First-principles data

Zr impurity at the Σ5 (210)[001] symmetric tilt grain boundary in face-centered cubic Rh, one solute atom per 0.81 nm² / GGA-PBEsol (remark: the same calculation in r2SCAN missed its lab check) / energy change on moving the solute from a substitutional site in bulk Rh to the most stable segregation site -0.70 eV
palladium at the coincidence-lattice interface of rhodium (111) with the (0001) face of β-phase Si₃N₄, substituting for Rh 3.2 Å from the interface plane, one solute atom per 1.56 nm², matched at 25:3 surface cells, rotated by 30°, Si3N4 strained by 2% and 2% / r²SCAN (remark: not checked against measurements; an idealized interface, with no sites tried inside the Si3N4) / energy of the segregated solute minus that of the solute on a substitutional site in bulk Rh -0.06 eV
Mn at the coincidence interface of Rh(111) with N-terminated TiN(111), substituting on the most compressed Rh site, one solute atom per 1.00 nm², matched at 16:13 surface cells, rotated by 13.9°, TiN strained by -0.4% and -0.4% / r²SCAN (remark: not checked against measurements; an idealized interface, with no sites tried inside the TiN) / energy of the segregated solute minus that of the solute on a substitutional site in bulk Rh -0.58 eV
titanium at the coincidence interface joining Rh(111) to bcc Ta(110), one solute atom per 0.75 nm², matched at 6:5 surface cells, rotated by 19.5°, Ta strained by -0.4% and -2.4% / r²SCAN (remark: not checked against measurements; an idealized interface, with no sites tried inside the Ta) / energy change on moving the solute from a substitutional site in bulk Rh to the most stable segregation site 0.05 eV